Computed values

Q: What does DFT-r2SCAN give for Li$_{2}$GeOSe$_{2}$ (space group No. 36)?
A: The calculated density is 3.75 g/cm3, the decomposition energy (negative if stable) is 57 meV atom⁻¹ and the cohesive energy E$_{c}$ is 3.75 eV/atom.

Q: What does DFT-r2SCAN give for La2FeIr3 (space group R-3m)?
A: The bulk modulus K is 154 GPa.

Task: estimate the r2SCAN+U result for CaMn$_{2}$O$_{4}$ (space group No. 43).
Answer: total magnetic moment per atom 0.00 μB per atom

Q: What does r2SCAN+rVV10 give for thorium oxytelluride (space group No. 129)?
A: The E$_{f}$ is -2.93 eV/atom.

Task: estimate the r2SCAN+rVV10 result for KW$_{4}$N$_{5}$ (space group No. 123).
Answer: calculated density 10.73 g/cm3, decomposition energy (negative if stable) 230 meV atom⁻¹, cohesive energy E$_{c}$ 6.19 eV/atom and total density of states (TDOS) at E$_{F}$ 0.30 per eV per atom

Q: What does HSE06, as a correction to r2SCAN+rVV10 give for Tl$_{2}$GaCl$_{9}$(010) surface (space group No. 20)?
A: The ionization energy (HSE06) is 9.15 eV.

Q: What does DFT-HSE06 give for Ca$_{3}$Cu$_{12}$MgO$_{16}$ (space group No. 202)?
A: The calculated density is 5.72 g/cm3 and the decomposition energy (negative if stable) is 37 meV atom⁻¹.

Task: estimate the r2SCAN+rVV10 result for Pr8O7Br8 (space group P-4m2).
Answer: calculated density 6.33 g/cm3 and decomposition energy (negative if stable) 0 meV atom⁻¹